Simulation summary

1. Nb₄SSe₇ in P3m1, trigonal: vdW-DF-C09 theoretical band gap 0.0 eV
2. TaNbCo6 in P4/mmm, +2.25% shear strain between [110] and [001]: MACE-MPA-0 (machine-learned potential) energy relative to the unstrained cell 2.831 meV/atom, shear stress 3.307 GPa